- La$_{2}$OS$_{2}$ [P4/nmm, #129]: rVV10 (remark: doubtful: the cell is unstable against strain in DFT) elastic stiffness constant C$_{11}$ 126.3 GPa, elastic stiffness constant C$_{12}$ 45.73 GPa, elastic stiffness constant C$_{13}$ 39.90 GPa, elastic stiffness constant C$_{33}$ 92.76 GPa, elastic stiffness constant C$_{44}$ -6.59 GPa
- BiLu$_{2}$P [P4/nmm, #129]: r2SCAN meta-GGA (remark: doubtful: the cell is unstable against strain in DFT) elastic stiffness constant C$_{11}$ -305.2 GPa, elastic stiffness constant C$_{12}$ 432.1 GPa, elastic stiffness constant C$_{13}$ 33.21 GPa, elastic stiffness constant C$_{33}$ 79.78 GPa, elastic stiffness constant C$_{44}$ 7.54 GPa
- TaCu intermetallic [Pm$\bar{3}$m, #221]: MACE-MPA-0 (machine-learned potential) elastic stiffness constant C$_{11}$ 133.7 GPa, elastic stiffness constant C$_{12}$ 190.3 GPa, elastic stiffness constant C$_{44}$ 88.27 GPa
- BaCa$_{2}$O$_{8}$SiSnZn [P3, #143]: rigid-ion Morse (force field) elastic stiffness constant C$_{11}$ 117.0 GPa, elastic stiffness constant C$_{12}$ 87.21 GPa, elastic stiffness constant C$_{13}$ 40.09 GPa, elastic stiffness constant C$_{33}$ 191.8 GPa, elastic stiffness constant C$_{44}$ 23.66 GPa
- MnFe$_{2}$In$_{3}$ intermetallic [P4/mmm, #123]: DFT (PBEsol) (remark: not the ground state) elastic stiffness constant C$_{11}$ 168.1 GPa, elastic stiffness constant C$_{12}$ 73.83 GPa, elastic stiffness constant C$_{13}$ 85.81 GPa, elastic stiffness constant C$_{33}$ 108.7 GPa, elastic stiffness constant C$_{44}$ 65.14 GPa, ν$_{VRH}$ 0.321
- cadmium cobalt platinum nitride (Cd$_{2}$CoPtN) [P4/mmm, #123]: PET-OMat-S (machine-learned potential) elastic stiffness constant C$_{11}$ 144.3 GPa, elastic stiffness constant C$_{12}$ 67.63 GPa, elastic stiffness constant C$_{13}$ 90.75 GPa, elastic stiffness constant C$_{33}$ 367.0 GPa, elastic stiffness constant C$_{44}$ 25.90 GPa
- AgInCdSiSe4 [I-4]: DFT (PBEsol) (remark: doubtful: the cell is unstable against strain in DFT) elastic stiffness constant C$_{11}$ 50.93 GPa, elastic stiffness constant C$_{12}$ 47.61 GPa, elastic stiffness constant C$_{13}$ 46.39 GPa, elastic stiffness constant C$_{33}$ 57.21 GPa, elastic stiffness constant C$_{44}$ -150.4 GPa
- NiAg$_{6}$ intermetallic [R$\bar{3}$m, #166]: EAM (force field) elastic stiffness constant C$_{11}$ 143.5 GPa, elastic stiffness constant C$_{12}$ 82.94 GPa, elastic stiffness constant C$_{13}$ 61.77 GPa, elastic stiffness constant C$_{33}$ 163.1 GPa, elastic stiffness constant C$_{44}$ 9.71 GPa
- cesium thallium chloride (Cs$_{2}$TlCl$_{5}$) [I4mm, #107]: PET-OMat-S (machine-learned potential) elastic stiffness constant C$_{11}$ 12.27 GPa, elastic stiffness constant C$_{12}$ 5.97 GPa, elastic stiffness constant C$_{13}$ 5.63 GPa, elastic stiffness constant C$_{33}$ 11.54 GPa, elastic stiffness constant C$_{44}$ -1.58 GPa
- strontium silver telluride (SrAg$_{2}$Te$_{2}$) [P$\bar{3}$m1, #164]: MACE-MPA-0 (machine-learned potential) (remark: doubtful: the cell is unstable against strain in DFT) elastic stiffness constant C$_{11}$ 50.01 GPa, elastic stiffness constant C$_{12}$ 32.86 GPa, elastic stiffness constant C$_{13}$ 23.76 GPa, elastic stiffness constant C$_{33}$ 55.67 GPa, elastic stiffness constant C$_{44}$ -16.88 GPa
- Al$_{5}$MoRh$_{4}$ intermetallic [P4/mmm, #123], lattice parameters set to Ti$_{5}$MoRh$_{4}$ values: PET-OMat-S (machine-learned potential) elastic stiffness constant C$_{11}$ 132.5 GPa, elastic stiffness constant C$_{12}$ 134.4 GPa, elastic stiffness constant C$_{13}$ 87.25 GPa, elastic stiffness constant C$_{33}$ 226.9 GPa, elastic stiffness constant C$_{44}$ 72.80 GPa
- RuPtNiAl [F-43m]: MACE-MPA-0 (machine-learned potential) elastic stiffness constant C$_{11}$ 194.5 GPa, elastic stiffness constant C$_{12}$ 225.9 GPa, elastic stiffness constant C$_{44}$ 83.51 GPa
- WGa$_{8}$ intermetallic [I4/mmm, #139]: DFT (PBEsol) (remark: doubtful: the cell is unstable against strain in DFT) elastic stiffness constant C$_{11}$ 49.12 GPa, elastic stiffness constant C$_{12}$ 127.5 GPa, elastic stiffness constant C$_{13}$ 67.97 GPa, elastic stiffness constant C$_{33}$ 139.3 GPa, elastic stiffness constant C$_{44}$ -71.51 GPa
- Ag$_{5}$O$_{4}$SbTe [P4/nmm, #129]: SevenNet-l3i5 (machine-learned potential) elastic stiffness constant C$_{11}$ 37.87 GPa, elastic stiffness constant C$_{12}$ 54.25 GPa, elastic stiffness constant C$_{13}$ 39.31 GPa, elastic stiffness constant C$_{33}$ 60.56 GPa, elastic stiffness constant C$_{44}$ 13.64 GPa
- ClCsF$_{2}$ [P6$_{3}$/mmc, #194]: PET-MAD-S 1.6 (machine-learned potential) elastic stiffness constant C$_{11}$ 24.74 GPa, elastic stiffness constant C$_{12}$ 14.17 GPa, elastic stiffness constant C$_{13}$ 11.19 GPa, elastic stiffness constant C$_{33}$ 13.03 GPa, elastic stiffness constant C$_{44}$ -0.98 GPa
- Ta$_{4}$Ti$_{3}$ intermetallic [P6/mmm, #191]: HSE06 hybrid DFT (remark: doubtful: the cell is unstable against strain in DFT) elastic stiffness constant C$_{11}$ 251.2 GPa, elastic stiffness constant C$_{12}$ 109.0 GPa, elastic stiffness constant C$_{13}$ 117.0 GPa, elastic stiffness constant C$_{33}$ 334.4 GPa, elastic stiffness constant C$_{44}$ -143.7 GPa
- Na2LaRuO6 [Fm-3m]: MACE-MPA-0 (machine-learned potential) (remark: doubtful: the cell is unstable against strain in DFT) elastic stiffness constant C$_{11}$ 198.8 GPa, elastic stiffness constant C$_{12}$ 47.08 GPa, elastic stiffness constant C$_{44}$ -44.80 GPa
- NaBaCdAs [P4/nmm], on the lattice of NaBaCdSb: r2SCAN meta-GGA elastic stiffness constant C$_{11}$ 8.80 GPa, elastic stiffness constant C$_{12}$ 33.42 GPa, elastic stiffness constant C$_{13}$ 7.48 GPa, elastic stiffness constant C$_{33}$ 19.45 GPa, elastic stiffness constant C$_{44}$ 4.35 GPa
- LiAuZn2Ge [I4mm]: PET-OMat-S (machine-learned potential) elastic stiffness constant C$_{11}$ 37.99 GPa, elastic stiffness constant C$_{12}$ 64.40 GPa, elastic stiffness constant C$_{13}$ 50.73 GPa, elastic stiffness constant C$_{33}$ 158.8 GPa, elastic stiffness constant C$_{44}$ 12.86 GPa
- P$_{4}$Pb$_{2}$SiSn [I$\bar{4}$, #82]: r2SCAN meta-GGA (remark: doubtful: the cell is unstable against strain in DFT) elastic stiffness constant C$_{11}$ 114.2 GPa, elastic stiffness constant C$_{12}$ 57.42 GPa, elastic stiffness constant C$_{13}$ 40.06 GPa, elastic stiffness constant C$_{33}$ 35.92 GPa, elastic stiffness constant C$_{44}$ 20.69 GPa
- lithium iridium fluoride (LiIrF$_{6}$) [R$\bar{3}$m, #166]: SevenNet-0 (machine-learned potential) elastic stiffness constant C$_{11}$ -153.7 GPa, elastic stiffness constant C$_{12}$ 223.3 GPa, elastic stiffness constant C$_{13}$ 27.59 GPa, elastic stiffness constant C$_{33}$ 47.18 GPa, elastic stiffness constant C$_{44}$ -38.29 GPa
- CdSSi [P3m1, #156]: r²SCAN+rVV10 elastic stiffness constant C$_{11}$ 103.5 GPa, elastic stiffness constant C$_{12}$ 10.41 GPa, elastic stiffness constant C$_{13}$ 6.55 GPa, elastic stiffness constant C$_{33}$ 35.42 GPa, elastic stiffness constant C$_{44}$ -2.82 GPa
- calcium ruthenium gold oxide (Ca$_{2}$RuAuO$_{6}$) [R3, #146]: MACE-MPA-0 (machine-learned potential) elastic stiffness constant C$_{11}$ 111.9 GPa, elastic stiffness constant C$_{12}$ 100.9 GPa, elastic stiffness constant C$_{13}$ 42.13 GPa, elastic stiffness constant C$_{33}$ 63.78 GPa, elastic stiffness constant C$_{44}$ -0.60 GPa
- NaCl-type indium monoarsenide: DFT (PBEsol) (remark: doubtful) elastic stiffness constant C$_{11}$ 153.9 GPa
- Re4Fe2PtCo3 [P4mm]: PET-OMat-S (machine-learned potential) elastic stiffness constant C$_{11}$ 193.3 GPa, elastic stiffness constant C$_{12}$ 331.7 GPa, elastic stiffness constant C$_{13}$ 190.3 GPa, elastic stiffness constant C$_{33}$ 237.7 GPa, elastic stiffness constant C$_{44}$ 132.5 GPa
- TaRhCoCu intermetallic [F$\bar{4}$3m, #216]: MACE-MPA-0 (machine-learned potential) elastic stiffness constant C$_{11}$ 220.5 GPa, elastic stiffness constant C$_{12}$ 225.8 GPa, elastic stiffness constant C$_{44}$ 120.4 GPa
- Pd$_{4}$CuIn$_{5}$ intermetallic [P3m1, #156]: PET-OMat-S (machine-learned potential) elastic stiffness constant C$_{11}$ 87.66 GPa, elastic stiffness constant C$_{12}$ 53.80 GPa, elastic stiffness constant C$_{13}$ 78.84 GPa, elastic stiffness constant C$_{33}$ 118.2 GPa, elastic stiffness constant C$_{44}$ -160.6 GPa
- barium calcium mercury arsenide (BaCaHg$_{2}$As$_{2}$) [P$\bar{3}$m1, #164]: PET-OMAD-S (machine-learned potential) elastic stiffness constant C$_{11}$ 57.02 GPa, elastic stiffness constant C$_{12}$ 67.15 GPa, elastic stiffness constant C$_{13}$ 26.40 GPa, elastic stiffness constant C$_{33}$ 45.82 GPa, elastic stiffness constant C$_{44}$ 19.35 GPa